Calculated properties

formula; symmetry; system; functional; remark; result
ordered Sc0.5Ga0.5N; C2/m; (010) facet, film thickness 7.7 Å; r²SCAN+rVV10; doubtful: the cell's symmetry or starting geometry may have kept it from a lower structure; ionization energy 4.25 eV
HfNi6Ge6 (hafnium nickel germanide); P6/mmm; (10-11) facet, film thickness 11.4 Å; HSE06; -; work function 4.84 eV
CsTbS2; R-3m; (11-20) surface, 8.1 Å film; HSE06; -; electron affinity 1.63 eV
ordered In0.25Al0.75As0.75Sb0.25; P3m1; neutral As antisite on the In site (As_{In}), 32-atom supercell, referenced to the pure elements; r2SCAN; -; formation energy 1.92 eV
Sr2FeAuO6 (strontium iron gold oxide); R-3; (11-20) facet, film thickness 5.6 Å; PBEsol+DMFT; not the ground state; "largest lasting moment of a d shell in the paramagnet 2.895 μB; largest instantaneous moment of a d shell 3.165 μB"
KAg2VO4 (potassium silver vanadium oxide); I-42m; -; mBEEF; doubtful; electron effective mass 1.01 electron masses
Ca2NH; Fd-3m; -; LDA; doubtful: it includes the strain energy of another functional's geometry; formation energy -0.99 eV per atom
Zr-Pt-Pd-Zn compound Zr3Pt2PdZn3; P-62m; -; PBEsol; -; "elastic constant C33 148.3 GPa; elastic constant C44 70.76 GPa; Poisson's ratio (Hill average) 0.375; longitudinal speed of sound in a polycrystal 4.453 km/s; transverse speed of sound in a polycrystal 1.993 km/s; elastic Debye temperature 260.6 K"
Ca4N2ClI; R-3m; (11-20) surface, 5.5 Å film; SOGGA; -; ionization energy 3.02 eV
YLuSc2O6 (yttrium lutetium scandium oxide); R3; neutral Lu vacancy (V_{Lu}), 40-atom supercell, referenced to the pure elements; r2SCAN; -; formation energy 13.98 eV
As7 B2 Ga1 In4; Imm2; neutral B vacancy (V_{B}), 28-atom host supercell; r2SCAN; -; calculated gap between filled and empty levels 0.000 eV
Hf1 S2 Se1 Ta1 Te1; Pm; -; BEEF-vdW; doubtful: it includes the strain energy of another functional's geometry; energy of mixing from HfTaSeTe3 and HfTaSeS3 in the Pm structure 18.41 meV/atom
Ag-Zn-Sn compound Ag6Zn6Sn; C2/m; -; HSE12; -; density of states within about 0.4 eV of the Fermi level 0.213 states/eV per atom
Fe6Ga2B (iron gallium boride); P31m; Sn substituting for Ga (Sn_{Ga}), 1 out of 6; r2SCAN; -; "density of states within about 0.4 eV of the Fermi level 0.490 states/eV per atom; spin polarisation near the Fermi level -60.81 %; net spin moment of the cell 44.68 μB; largest spin moment on one atom 2.760 μB"
HfTiNb2Co2Si4; Cm; -; r2SCAN; -; "density 7.468 g/cm³; mean distance to the nearest neighbour 2.383 Å; lattice constant a 9.579 Å; lattice constant b 3.763 Å; lattice constant c 9.057 Å; β of the conventional cell 118.9 °"
Co-Ni-Cu compound CoNiCu; P4mm; -; r2SCAN; -; "density of states within about 0.2 eV of the Fermi level 0.852 states/eV per atom; spin polarisation near the Fermi level -65.59 %; shear modulus (Hill average) 49.49 GPa; Young's modulus (Hill average) 136.7 GPa; elastic constant C11 368.2 GPa; elastic constant C12 76.79 GPa"